First-principles data

Ag1 Al6 Cu1 (Fm-3m, no. 225), Mn(Cu), 1 in every 4 substituted; WC (remark: doubtful); spin polarization ratio near the Fermi energy -2.95 %
Co4 Fe5 Pd1 (P4/m, no. 83), (101)-oriented surface, 10.4 Å thin film; r2SCAN+rVV10 (remark: doubtful); spin polarization ratio near the Fermi energy -52.15 %
Ni1 Rh4 Zn1 (C2/m, no. 12), (010)-oriented surface, 3.9 Å thin film; DFT (PBEsol); spin polarization ratio near the Fermi energy -14.53 %; highest spin magnetic moment among all atomic sites 0.411 μB
S1 Se3 Sn1 V1 (Pm, no. 6), 2D slab, thickness of 2 layers; r2SCAN+D3(BJ) (remark: doubtful); spin polarization ratio near the Fermi energy 56.11 %
UIrGa5 (P4/mmm), neutral Ir vacancy, 28-atom cell; TM; spin polarization ratio near the Fermi energy 22.13 %; highest spin magnetic moment among all atomic sites 1.794 μB
Mo1 S8 Ta2 Zr1 (Pmm2, no. 25); r2SCAN+rVV10; spin polarization ratio near the Fermi energy 17.19 %; highest spin magnetic moment among all atomic sites 0.337 μB
MgFe4Sn6 (I-42m), (100) surface, 9.8 Å film; DFT (r2SCAN) (remark: doubtful); spin polarization ratio near the Fermi energy -20.43 %
Ge1 Nd1 Sc1 (I4/mmm, no. 139), (001)-oriented surface, 7.9 Å thin film; DFT (PBEsol); spin polarization ratio near the Fermi energy 85.16 %; highest spin magnetic moment among all atomic sites 3.417 μB
Br6 K2 Os1 (Fm-3m, no. 225), S(Br), dopant: S, 16.7%; LAK (remark: doubtful: a missing or small moment may come from starting with too little spin, or none); spin polarization ratio near the Fermi energy 55.11 %; total magnetic moment per cell 1.011 μB; highest spin magnetic moment among all atomic sites 0.782 μB
Au3 Pd13 (Amm2, no. 38), Ni(Pd) (site 1 of 7), 1 in every 26 substituted; DFT (PBEsol) (remark: doubtful); spin polarization ratio near the Fermi energy -17.38 %; total magnetic moment per cell 6.926 μB
Bi1 Co1 Cu1 In1 (Pmc21, no. 26), (010)-oriented surface, 5.5 Å thin film; BEEF-vdW (remark: doubtful); spin polarization ratio near the Fermi energy -33.61 %
F6 Mg1 Mo1 (R-3, no. 148), In(Mo), 1 in every 4 substituted; DFT (r2SCAN); spin polarization ratio near the Fermi energy 100 %; total magnetic moment per cell 5 μB; highest spin magnetic moment among all atomic sites 1.441 μB
Fe3 Ni1 Pt2 (P4/mmm, no. 123), (110)-oriented surface, 3.7 Å thin film; hybrid DFT (HSE06) (remark: doubtful); spin polarization ratio near the Fermi energy -30.83 %
Cu2 O4 Sn1 Zn1 (Pmm2, no. 25), Mg(Cu) (site 1 of 2), 1 in every 8 substituted; rVV10; spin polarization ratio near the Fermi energy 3.82 %; total magnetic moment per cell 0.234 μB; highest spin magnetic moment among all atomic sites 0.531 μB
Co1 Mg15 (P-6m2, no. 187), Zn(Mg) (site 5 of 5), 1 in every 45 substituted; DFT (PBEsol); spin polarization ratio near the Fermi energy -24.77 %; highest spin magnetic moment among all atomic sites 0.996 μB
Bi1 Cu4 Mg1 (F-43m, no. 216), Mn(Cu), 1 in every 16 substituted; DFT (PBEsol); spin polarization ratio near the Fermi energy -9.45 %; total magnetic moment per cell 3.742 μB; highest spin magnetic moment among all atomic sites 3.504 μB
Mo4 Ni3 (Cmmm, no. 65), Cr(Mo) (15-fold site), 1 in every 16 substituted; r2SCAN+rVV10; spin polarization ratio near the Fermi energy -0.06 %; total magnetic moment per cell 8.848 μB; highest spin magnetic moment among all atomic sites 3.009 μB
Ca1 In4 Mn1 Se8 (R3m, no. 160), Ga(In) (6-fold site), 1 in every 8 substituted; DFT (PBEsol); spin polarization ratio near the Fermi energy 33.21 %
Cu6 Ga1 O8 (I4/mmm, no. 139), Co(Cu), 1 in every 12 substituted; DFT (PBEsol) (remark: doubtful); spin polarization ratio near the Fermi energy -8.35 %; total magnetic moment per cell 0.993 μB
Cr1 S6 Sb2 (P-1, no. 2), Se(S) (next to 1 Cr and 2 Sb), 1 in every 24 substituted; rVV10 (remark: doubtful: the average over energy may be far from the value at the Fermi level itself, and can even change the other way); spin polarization ratio near the Fermi energy -7.91 %
Al1 Co8 (I4/mmm, no. 139), (001)-oriented surface, 3.5 Å thin film; DFT (r2SCAN) (remark: doubtful); spin polarization ratio near the Fermi energy -43.71 %
S7 Se1 V2 W2 (P3m1, no. 156), Vac(V)⁰ (next to 6 S), 36-atom supercell; DFT (PBEsol) (remark: doubtful); spin polarization ratio near the Fermi energy -3.87 %; total magnetic moment per cell 2.431 μB
Ag1 Co3 Cu2 (P3m1, no. 156), (11-20)-oriented surface, 3.8 Å thin film; optB88-vdW (remark: doubtful); spin polarization ratio near the Fermi energy -62.60 %
Ce2PtRh5B2 (I4/mmm); DFT (r2SCAN); spin polarization ratio near the Fermi energy 63.80 %; highest spin magnetic moment among all atomic sites 0.464 μB